Computed values

[r2SCAN] Sc4C3 (space group I-43d): modulus of rigidity (G) = 70 GPa, Young modulus = 176 GPa
[r2SCAN+rVV10] Ca8Cd7As6Se6 (space group Pm): modulus of rigidity (G) = 30 GPa, Young modulus = 77 GPa
[r2SCAN+U] Zn2GaMo3O8 (space group P4_32_12): modulus of rigidity (G) = 55 GPa, Young modulus = 148 GPa
[r2SCAN] RbSc2Hf5N8 (space group P-3m1): modulus of rigidity (G) = 119 GPa, Young modulus = 294 GPa